We ran DFT (r2SCAN) on CoErGe (Pnma) and found that its shear modulus of elasticity is 69.9 GPa, its Young's modulus of elasticity is 170 GPa, its Poisson's ratio is 0.22, its ρ_calc is 9.62 g/cm3, its hydrostatic bulk modulus is 100 GPa and its universal anisotropy index A^U is 0.35.
When IrLa₄SeS₂ (P2/m) is calculated with r2SCAN+rVV10, the shear modulus of elasticity is 35.1 GPa, the Young's modulus of elasticity is 91.0 GPa, the Poisson's ratio is 0.29, the ρ_calc is 6.93 g/cm3, the hydrostatic bulk modulus is 72.5 GPa and the universal anisotropy index A^U is 0.75.
When Mo₂CrTe₂Se₄ (Pc) is calculated with r2SCAN+rVV10, the shear modulus of elasticity is 24.0 GPa, the Young's modulus of elasticity is 61.0 GPa, the Poisson's ratio is 0.27, the ρ_calc is 6.76 g/cm3, the hydrostatic bulk modulus is 35.4 GPa and the universal anisotropy index A^U is 3.0.
We ran r2SCAN+rVV10 on TiZnRb₂S₄ (Fddd) and found that its shear modulus of elasticity is 10.4 GPa, its Young's modulus of elasticity is 26.9 GPa, its Poisson's ratio is 0.29, its ρ_calc is 3.09 g/cm3, its hydrostatic bulk modulus is 19.8 GPa and its universal anisotropy index A^U is 2.1.
When PdMnSrAs₂ (I-4m2) is calculated with DFT (r2SCAN), the shear modulus of elasticity is 25.4 GPa, the Young's modulus of elasticity is 67.0 GPa, the Poisson's ratio is 0.32, the ρ_calc is 6.38 g/cm3, the hydrostatic bulk modulus is 58.0 GPa and the universal anisotropy index A^U is 1.2.
When scandium sesquiselenide (C2/c) is calculated with DFT (r2SCAN), the shear modulus of elasticity is 37.3 GPa, the Young's modulus of elasticity is 91.2 GPa, the Poisson's ratio is 0.22, the ρ_calc is 4.49 g/cm3, the hydrostatic bulk modulus is 53.9 GPa and the universal anisotropy index A^U is 0.32. In experiments on Sc2Se3 (Sc2S3 type, orthorhombic, Fddd), the density is 4.55 g/cm³ (298 K).
When NiHfGe (F-43m) is calculated with DFT (r2SCAN), the shear modulus of elasticity is 92.9 GPa, the Young's modulus of elasticity is 233 GPa, the Poisson's ratio is 0.25, the ρ_calc is 10.4 g/cm3, the hydrostatic bulk modulus is 157 GPa and the universal anisotropy index A^U is 0.01.
When Pd₆YSb₄ (P-6m2) is calculated with DFT (r2SCAN), the shear modulus of elasticity is 25.2 GPa, the Young's modulus of elasticity is 70.6 GPa, the Poisson's ratio is 0.40, the ρ_calc is 9.42 g/cm3, the hydrostatic bulk modulus is 122 GPa and the universal anisotropy index A^U is 0.20.
We ran DFT (r2SCAN) on Co₂Tb₄C₃ (P2/m) and found that its shear modulus of elasticity is 46.8 GPa, its Young's modulus of elasticity is 121 GPa, its Poisson's ratio is 0.29, its ρ_calc is 8.15 g/cm3, its hydrostatic bulk modulus is 94.0 GPa and its universal anisotropy index A^U is 0.90.
We ran DFT (r2SCAN) on KH₄C₂PO₆ (P2₁) and found that its shear modulus of elasticity is 12.4 GPa, its Young's modulus of elasticity is 30.6 GPa, its Poisson's ratio is 0.24, its ρ_calc is 2.11 g/cm3, its hydrostatic bulk modulus is 17.0 GPa and its universal anisotropy index A^U is 2.0.
We ran DFT (r2SCAN) on Bi₂PtHf₆ (P-62m) and found that its shear modulus of elasticity is 62.0 GPa, its Young's modulus of elasticity is 160 GPa, its Poisson's ratio is 0.29, its ρ_calc is 14.2 g/cm3, its hydrostatic bulk modulus is 126 GPa and its universal anisotropy index A^U is 0.19.
We ran DFT (r2SCAN) on Sn₂Zn₄Ca₃ (C2/m) and found that its shear modulus of elasticity is 32.9 GPa, its Young's modulus of elasticity is 78.8 GPa, its Poisson's ratio is 0.20, its ρ_calc is 4.93 g/cm3, its hydrostatic bulk modulus is 35.7 GPa and its universal anisotropy index A^U is 2.3.